Li₃InGa (R3m, no. 160) by PET-OMat-S (machine-learned potential) -> G_H 25.98 GPa, E_Hill 62.31 GPa, elastic stiffness constant C11 83.64 GPa, elastic stiffness constant C12 14.05 GPa, elastic stiffness constant C13 7.44 GPa, elastic stiffness constant C33 85.67 GPa
Ni₂Au (C2/m, no. 12) by EAM (force field) -> G_H 36.57 GPa, E_Hill 100.3 GPa
In₂GaAsSb₂ (Imm2, no. 44) by MACE-MPA-0 (machine-learned potential) -> G_H 19.72 GPa, E_Hill 51.43 GPa, ν (Hill average) 0.304, calculated Vickers hardness (empirical relation) 2.977 GPa, longitudinal wave speed c_L in a polycrystal 3.609 km/s, polycrystalline transverse sound velocity 1.915 km/s
HfCo2Si (P4/mmm) by PET-OMat-S (machine-learned potential) -> G_H 65.50 GPa, E_Hill 175.5 GPa, elastic stiffness constant C11 235.6 GPa, elastic stiffness constant C12 136.9 GPa, elastic stiffness constant C13 151.0 GPa, elastic stiffness constant C33 311.5 GPa
Ni₃Al₅ (C2/m, no. 12) by EAM (force field) -> G_H 36.15 GPa, E_Hill 95.29 GPa, ν (Hill average) 0.318
Si2Ge5C (P-42m) by PET-OMat-S (machine-learned potential) -> G_H 53.50 GPa, E_Hill 131.4 GPa, mixing energy relative to Si₃Ge₅ and Ge₅C₃ in the P4̄3m structure 86.65 meV atom⁻¹, ν (Hill average) 0.229, calculated Vickers hardness (empirical relation) 8.078 GPa, longitudinal wave speed c_L in a polycrystal 5.773 km/s
MgZnCl₄ (C2/m, no. 12) by MACE-MPA-0+D3(BJ) (machine-learned potential) -> G_H 16.41 GPa, E_Hill 41.75 GPa
MgCd₃O₄ (Pm3̄m, no. 221) by CHGNet 0.3.0 (machine-learned potential) -> G_H 43.50 GPa, E_Hill 117.6 GPa, ν (Hill average) 0.352, longitudinal wave speed c_L in a polycrystal 5.268 km/s, polycrystalline transverse sound velocity 2.518 km/s, elastic Debye temperature θ_D 359.7 K